Simulation summary

Ba2CaCu3F14 in C2/c | r2SCAN | average atomic basin volume of barium from Bader analysis 23.2 Å3 | average atomic basin volume of calcium from Bader analysis 11.3 Å3 | average atomic basin volume of copper from Bader analysis 7.4 Å3 | average atomic basin volume of fluorine from Bader analysis 13.1 Å3